When the etch step HF(g) → F (on 1 Si) + H (on 1 N), with the surface's N-Si parted (HF splitting its H-F bond, starting over Si and N) on bare β-Si3N4(10-10) (1.32 nm² cell) is calculated with rev-vdW-DF2//r2SCAN+rVV10 (remark: not checked against measurements; other bonds change too), the energy of the same dissociation relative to the separated reactants, product in its lowest-energy structure found even if bonded otherwise than in the equation is -4.45 eV. We ran ωB97M-V//r2SCAN+rVV10 on the etch step *TiF + HF(g) → *TiF-F + H (on 1 O) (HF splitting its H-F bond) on fluorinated rutile TiO2(110), with 5.2 terminal F and 5.2 bridging F per nm² (1.15 nm² cell) (remark: not checked against measurements; an adsorbed atom ends beneath the surface; other bonds change too; sensitive to the slab's thickness; the surface is metastable, as it has a lower form) and found that its energy of reaction ΔEr for the same dissociation to the most energetically favorable product found (referenced to separated reactants, bonding not necessarily as written) is 0.15 eV.